Calculated properties

At the HISS level, the point defect K_i in low quartz (SiO2) (μ_tot(q = 0) = 1 μB, μ_tot(q = -1) = 0 μB, q = -1 in a metastable atomic configuration) (remark: one charge is never the lowest (negative U); such values missed their lab check) shows a vertical photoionization energy (electron release from charge -1) of 5.28 eV and a vertical emission energy if radiative (hole capture at charge -1) of 3.70 eV.
According to DD-r2SCAN, interstitial F next to interstitial H in monoclinic HfO2 (space group P21/c) (net spin 1 μB at charge -1 and 0 μB at charge -2, in a metastable form at charge -2) (remark: one charge is never the lowest (negative U); the pair isn't bound at some charges; such values missed their lab check) has a vertical photoionization energy (electron release from charge -2) of 1.03 eV.
According to DD-r2SCAN, the point defect C_i in beta-Ga2O3 (μ_tot(q = +3) = 1 μB, μ_tot(q = +2) = 0 μB, q = +3 in a metastable atomic configuration) (remark: one charge is never the lowest (negative U); the host also self-traps holes; such values missed their lab check) has a vertical photoionization energy (hole release from charge +3) of 4.18 eV.
At the HSE06 hybrid DFT level, the point defect N_O in InGaZnO4 (space group P2/m) (cation-ordered model, O sublattice site surrounded by 3 In + 1 Zn at 2.12 Å on average, spin moment 1 μB at charge +4 and 2 μB at charge +3, higher-energy local minimum at charge +3) (remark: it has rearranged away from the named sites; one charge is never the lowest (negative U); an unsure charge correction; such energies were too low in their lab check) shows a vertical photoionization energy (electron release from charge +3) of 1.63 eV and a vertical emission energy if radiative (hole capture at charge +3) of 1.39 eV.
According to r2SCAN meta-GGA, Co on Zr's site in monoclinic ZrO2 (space group P21/c) (net spin 4 μB at charge +1 and 5 μB at charge 0) (remark: the same atoms are lower as another defect; the spin is unsure; the host also self-traps holes; such energies were too low in their lab check) has a vertical photoionization energy (hole release from charge +1) of 1.36 eV.
At the HISS level, the point defect N_Al in wurtzite AlN (space group P63mc) (net magnetization 1 μB (q = -1), 2 μB (q = -2)) (remark: such values missed their lab check) shows a vertical photoionization energy (electron release from charge -2) of 4.43 eV and a vertical emission energy if radiative (hole capture at charge -2) of 2.19 eV.
According to DD-r2SCAN, the point defect Ag_i in 4H-SiC (net magnetization 0 μB (q = +1), 1 μB (q = 0)) (remark: one charge is never the lowest (negative U); such values missed their lab check) has a vertical photoionization energy (electron release from charge 0) of 1.91 eV and a vertical emission energy if radiative (hole capture at charge 0) of 1.59 eV.
At the DD-r2SCAN level, the point defect Mn_Si in diamond cubic Si (space group Fd-3m) (net magnetization 4 μB (q = -1), 5 μB (q = -2)) (remark: such values missed their lab check) shows a vertical photoionization energy (electron release from charge -2) of 0.22 eV, a vertical emission energy if radiative (hole capture at charge -2) of 0.93 eV and a vertical photoionization energy (hole release from charge -1) of 1.13 eV.
At the r2SCAN meta-GGA level, the point defect Si_i in β-Si3N4 (net magnetization 0 μB (q = -2), 1 μB (q = -3)) (remark: a lower electronic state was found; such energies were too low in their lab check) shows a vertical photoionization energy (electron release from charge -3) of 2.12 eV and a vertical emission energy if radiative (hole capture at charge -3) of 2.87 eV.
At the HISS level, W on Hf's site in HfZrO4 (space group Pc) (net spin 2 μB at charge -2 and 1 μB at charge -3) (remark: one charge is never the lowest (negative U); such values missed their lab check) shows a vertical photoionization energy (electron release from charge -3) of 2.05 eV.
At the HSE06 hybrid DFT level, the point defect C_i in α-Al2O3 (space group R-3c) (μ_tot(q = +4) = 0 μB, μ_tot(q = +3) = 1 μB, q = +3 in a metastable atomic configuration) (remark: the same atoms are lower as another defect; an unsure charge correction; such energies were too low in their lab check) shows a vertical photoionization energy (electron release from charge +3) of 4.20 eV and a vertical emission energy if radiative (hole capture at charge +3) of 3.92 eV.
At the r2SCAN meta-GGA level, the point defect Cr_In in c-In2O3 (In site with 6 O ligands, mean bond length 2.19 Å, net spin moment 1 μB when the charge is +2 and 2 μB when it is +1) (remark: the host also self-traps holes; such energies were too low in their lab check) shows a vertical photoionization energy (hole release from charge +2) of 1.38 eV.